monoclinic Ga3RhIr2Fe3Ti2Hf in Cm, #8; r2SCAN; Rh–neighbour distance averaged over the 14 closest atoms 2.770 Å; Ir–neighbour distance averaged over the 14 closest atoms 2.780 Å
orthorhombic Al6RhNi2Co2Ru in Pmm2, #25; r2SCAN; Rh–neighbour distance averaged over the 14 closest atoms 2.712 Å